Calculated properties

In experiments on Co (P63/mmc), the saturation moment per atom is 1.72 μB (bulk). DFT-LDA gives hcp Co (P63/mmc) a net moment of 1.44 μB/atom.
r2SCAN+D3(BJ) predicts that Al2CS (R3m) (ε_biax = -3.6% in the (0001) plane) (remark: doubtful) has a hole mass (harmonic mean over directions) of 0.530 m_e.
DFT-LDA gives a sheet of GeBiSbTe4 a mean electron mass of 0.11 m_e.
PET-MAD-S 1.6 (machine-learned potential) predicts that TaWC2 (R-3m) (+3.38% shear strain between [11-20] and [0001]) has an energy relative to the unstrained cell of 8.288 meV/atom and a shear stress of 7.393 GPa.
DFT (PBE) predicts that SnGeO4 (P21/c) has a shortest distance from Sn to its first shell of neighbours of 2.060 Å and a longest distance from Sn to its first shell of neighbours of 2.098 Å.
r2SCAN+D3(BJ)-ATM predicts that Na3LiNb4O12 (C2) has a volume of 13.3 Å³/atom.
PET-OMat-S (machine-learned potential) predicts that SrLi2 (Fd-3m) has a volume of 32.3 Å³/atom.
DFT (PBEsol) predicts that LiAgSb2F12 (R-3m) has an energy of formation of -2.28 eV/atom.
DFT-LDA predicts that SnSi5 (C2/m) has a shortest distance from Si to its first shell of neighbours of 2.294 Å and a longest distance from Si to its first shell of neighbours of 2.571 Å.
DFT (PBEsol) predicts that W2LaLiO8 (I-4) (ε_biax = -2% in the (001) plane) has an energy relative to the unstrained cell of 5.999 meV/atom and a mean in-plane stress, positive in tension of -3.497 GPa.
DFT (PBEsol) predicts that CaCo2O4 (Pnma) (-0.5% uniaxial strain along [100]) has a mean electron mass of 1.47 m_e.
DFT (r2SCAN) predicts that Al2RuLa3O9 (P4/mmm) has a density of states within about 0.4 eV of the Fermi level of 0.182 states/eV per atom.
PBE+D3(BJ) gives In4TeSeS2 (P3m1) (ε_biax = +1.5% in the (0001) plane) a calculated band gap of 0.20 eV.
PET-OMAD-S (machine-learned potential) predicts that SnZnLi2S4 (I-42m) (+0.75% uniaxial deformation along [100]) has an energy relative to the unstrained cell of 0.117 meV/atom and a uniaxial stress, positive in tension of 0.245 GPa.
PET-OMat-S (machine-learned potential) gives Al3Ag2Co2 (Cm) (uniaxial strain ∥ [001]: +2%, transverse dimensions constant) an energy relative to the unstrained cell of 2.610 meV/atom and a uniaxial stress, positive in tension of 2.814 GPa.
Measurements on GaP (cubic -43m, F-43m) find a density of 4130 kg/m³. rev-vdW-DF2 predicts that GaP (P63/mmc) has a density of 3.382 g/cm³, a mean distance to the nearest neighbour of 2.257 Å, a lattice constant a of 3.909 Å, a lattice constant c of 7.471 Å and a mean distance from the Ga site to its 3 nearest neighbours of 2.257 Å.
DFT-LDA predicts that ScGe2SbTe5 (P3m1) (remark: doubtful: it includes the strain energy of another functional's geometry) has an energy of formation of -0.35 eV/atom.
DFT (PBE) predicts that CoNd4Mg (F-43m) has an energy of formation of -0.10 eV/atom.
DFT-LDA predicts that PbGeO2 (P4mm) has a bulk modulus of 54 GPa.
GFN1-xTB (tight binding) gives Ge3Sn (P-4m2) a lowest optical phonon at the zone centre (negative if imaginary) of 28.94 cm⁻¹.
BLYP gives GaYN2 (I41/amd) a calculated band gap of 1.84 eV.
r2SCAN0 predicts that InSc7N8 (C2/m) has a calculated band gap of 2.33 eV.
DFT (PBE) predicts that Os2ScY4Mg (R-3m) has a volume of 22.4 Å³/atom.
GFN1-xTB (tight binding) predicts that Bi2Te (P-3m1) (ε_biax = +0.75% in the (0001) plane) has a volume of 31.7 Å³/atom.